Calculations on Ti5Si in R32 with r2SCAN yield a main component V_zz of the EFG tensor at Si of -3.17 ×10²¹ V/m² and a η_Q(Si) of 0.00.